Simulation summary

Calculations on RuRhP (F-43m) with GGA-PBEsol yield a bulk modulus of 263 GPa. With PET-OMat-S (machine-learned potential), we obtain for Mg2Sn3S5 (R-3m) a bulk modulus of 60 GPa.